Computed values

Compound  Symmetry  Theory  Result
Ir₆Sn₅B₂  P6̄2m  r²SCAN  ω_max 659 cm⁻¹; phonon band centre 193 cm⁻¹; Debye temperature θD from the average phonon frequency 370 K; maximum phonon gap 230 cm⁻¹; energy of zero-point lattice vibrations 35.9 meV/atom; cv at 298 K 0.166 J/(g K)
Fe(BF4)2  C2/m  r²SCAN+U+rVV10  ω_max 1339 cm⁻¹; highest long-wavelength LO phonon frequency ωLO 1338 cm⁻¹
LiZnSb  F-43m  r²SCAN  ω_max 330 cm⁻¹; highest long-wavelength LO phonon frequency ωLO 314 cm⁻¹; phonon band centre 174 cm⁻¹; Debye temperature θD from the average phonon frequency 333 K; maximum phonon gap 122 cm⁻¹; energy of zero-point lattice vibrations 32.3 meV/atom
BaSr₂O₃  P3̄m1  r²SCAN  ω_max 449 cm⁻¹; highest long-wavelength LO phonon frequency ωLO 449 cm⁻¹; phonon band centre 200 cm⁻¹; Debye temperature θD from the average phonon frequency 383 K; maximum phonon gap 0 cm⁻¹; energy of zero-point lattice vibrations 37.2 meV/atom